Within r²SCAN+rVV10, the reaction HfCl4 → HfCl3* + Cl* at a full inhibitor layer of p-toluidine (bound by toluidine → C7H8N* + ½ H2; 1.9 per nm²), less one molecule per cell, on bare Ru(0001) (1.57 nm² cell) is found to have a r‡(Hf–Cl) for the reacting atoms of 3.06 Å, a r‡(Hf–Ru) for the reacting atoms of 2.61 Å and a r‡(Cl–Ru) for the reacting atoms of 4.52 Å.